Simulation summary

RuMgO4, (001) surface slab, about 8 Å thick ({101} on the underlying tetragonal axes), with Se for the outermost O by DFT-r2SCAN (remark: doubtful: the cells may be in different spin or electronic states, so their differences needn't come from the stated change) → magnetization M 0.25 μB per atom
HfTiNb2Ge2 (I4mm), (100) surface, 3.8 Å film by DFT-PBEsol → N(E) within ~0.2 eV of EF 1.412 states/eV per atom
MnCo2Si (P4/mmm) by DFT-PBEsol → N(E) within ~0.4 eV of EF 0.426 states/eV per atom, spin polarization near EF 52.05 %, largest local magnetic moment (spin contribution) 2.911 Bohr magnetons [experimental value: MnCo2Si (Heusler, Fm-3m): ordered moment = 3.57 μB (for Mn)]
orthorhombic VIn2O5(001) slab (Cmcm), 15.4 Å film by DFT-PBEsol → surface energy γ 0.69 J m-2
trigonal GaNbF6 (P312), Ga_i×, 24-atom cell by DFT-HSE06 → theoretical width of the largest electronic gap close to EF 2.595 eV, theoretical HOMO-LUMO gap 0.000 eV, total spin moment per cell 1 Bohr magnetons
ScCoCuIn (F-43m), neutral Cu vacancy, 32-atom cell by DFT-r2SCAN → N(E) within ~0.4 eV of EF 0.426 states/eV per atom, spin polarization near EF 3.39 %, largest local magnetic moment (spin contribution) 1.805 Bohr magnetons
cubic Al4SrBa (F-43m) by LAK → N(E) within ~0.4 eV of EF 0.465 states/eV per atom
orthorhombic RhLaSi2 (Cmcm) by DFT-PBEsol → elastic Debye temperature θD 357.0 K
AgH3NBr (P21/m), (010) surface, 5.9 Å film by DFT-PBEsol → surface energy γ 0.11 J m-2
NaCl-type indium(III) phosphide, Pd_In, 1 in 16 by DFT-r2SCAN → N(E) within ~0.4 eV of EF 0.407 states/eV per atom
tetragonal Ag8Ge(100) slab (I4/mmm), 17.2 Å film by BEEF-vdW → WF 4.32 eV
rhombohedral gallium(II) sulfide (GaS) (R-3m), Ge_S, 1 in 14 by DFT-HSE06 → theoretical HOMO-LUMO gap 1.013 eV
monoclinic NiPd2Pt2Fe4 (C2/m) by DFT-PBEsol → vL (polycrystal) 4.910 km/s, shear sound speed (polycrystalline) 2.352 km/s, elastic Debye temperature θD 334.7 K
tetragonal AgPd5Mn4 (P4/mmm) by DFT (LDA) (remark: not the ground state) → N(E) within ~0.4 eV of EF 0.500 states/eV per atom, spin polarization near EF -29.01 %, largest local magnetic moment (spin contribution) 3.861 Bohr magnetons
orthorhombic manganese(II) tungstate (MnWO4) (Cmcm), H_i×, 36-atom cell by RS-DDH (remark: not the ground state) → theoretical width of the largest electronic gap close to EF 3.022 eV, theoretical HOMO-LUMO gap 3.022 eV, total spin moment per cell 29 Bohr magnetons, largest local magnetic moment (spin contribution) 4.414 Bohr magnetons
monoclinic PtNiMn2S4O16 (C2/m) by HSEsol (remark: doubtful) → orientationally averaged effective hole mass (harmonic average) 7.827 m_0
PbCa2Br6, ultrathin sheet by HSEsol → CBM depth below vacuum 3.33 eV
BaNiO3 (P63mc), Nb substituting for Ni, 1 in 6 by DFT-PBEsol → unit cell dimension a 5.640 angstrom, lattice parameter c 4.842 angstrom, average distance from the dopant site to its 6 nearest neighbors 1.992 angstrom, atomic volume change ΔΩ/Ω0 2.946 %
monoclinic WZnCd2O6(010) slab (P2_1/c), 5.5 Å film by DFT-HSE06 → theoretical Eg (direct) 3.698 eV
monoclinic silicon disulfide (SiS2) (P2_1/c), Pb_Si, 1 in 12 by r²SCAN+D3(BJ) → unit cell dimension a 6.217 angstrom, unit-cell edge length b 7.903 angstrom, lattice parameter c 5.904 angstrom, average distance from the dopant site to its 4 nearest neighbors 2.497 angstrom, atomic volume change ΔΩ/Ω0 3.006 %
GeSi3C3Sn (Pm), As substituting for Sn, 1 in 4 by DFT-r2SCAN → unit cell dimension a 5.789 angstrom, unit-cell edge length b 3.267 angstrom, lattice parameter c 5.891 angstrom, average distance from the dopant site to its 4 nearest neighbors 2.313 angstrom, atomic volume change ΔΩ/Ω0 -0.216 %
hexagonal InPd3(0001) slab (P6_3/mmc), 9.1 Å film by r²SCAN+SOC → surface energy γ 1.34 J m-2
trigonal Al4N3P(11-20) slab (P3m1), 8.2 Å film by DFT-r2SCAN → CBM depth below vacuum 3.19 eV
trigonal SbTe (P-3m1), Li_Sb (site 2 of 3), 1 in 24 by DFT-r2SCAN (remark: doubtful: it includes the strain energy of another functional's geometry) → ΔE_sub -1.40 eV
GaAlSb2 (C222), Si substituting for Sb, 1 in 16 by DFT-HSE06 (remark: doubtful: it includes the strain energy of another functional's geometry) → ΔE_sub 0.60 eV
monoclinic Ni4Pd3Co (C2/m), Zn_Co, 1 in 4 by DFT-HSE06 (remark: doubtful: it includes the strain energy of another functional's geometry) → ΔE_sub -0.91 eV
orthorhombic SnZrTi2Pb4O12 (Fmm2) by DFT (LDA) (remark: doubtful: it includes the strain energy of another functional's geometry) → E_form -2.36 eV atom⁻¹
hexagonal SnHf4AsN2 (P-6m2), V_N×, 32-atom cell by DFT-r2SCAN → mean outward NN displacement Δr around the defect 0.016 angstrom, maximum atomic displacement in the host lattice 0.030 angstrom
trigonal Bi2AcLi2Rb(11-20) slab (P-3m1), 7.3 Å film by DFT-PBEsol → CBM depth below vacuum 2.99 eV
AgIn4 (I4/m), (001) surface, 7.3 Å film by DFT-HSE06 (remark: doubtful: the cell's symmetry or starting geometry may have kept it from a lower structure) → N(E) within ~0.2 eV of EF 0.414 states/eV per atom
trigonal CoV2BaO8 (P-3) by HISS (remark: doubtful: the run may have ended in a false, metastable or unconverged electronic or spin state) → magnetization M 0.08 μB per atom
rhombohedral Hf4Ca3SrSb8 (R-3m) by DFT-r2SCAN → E_form -0.90 eV atom⁻¹